1. Bi<sub>2</sub>SnZr<sub>5</sub> in C2/c, #15: PBE formation energy per atom -0.42 eV atom⁻¹
2. Al<sub>2</sub>Li<sub>5</sub>Mn<sub>3</sub>O<sub>10</sub> in P-1, #2: PBE formation energy per atom -2.17 eV atom⁻¹
3. KMg4AsP2 in R-3m: r2SCAN+rVV10 formation energy per atom -0.79 eV atom⁻¹
4. Co<sub>5</sub>Cs<sub>7</sub>I<sub>21</sub> in F-43m, #216: r2SCAN+rVV10 formation energy per atom -0.80 eV atom⁻¹